Calculated properties

With RPBE//rev-vdW-DF2, we obtain for Ru(CH₃NC(CH₃)NCH₂)* → Ru* + CH₃NC(CH₃)NCH₂* on Ru(101̄1) (remark: an earlier saddle may be higher) an activation barrier from the adsorbed reactant of 0.81 eV.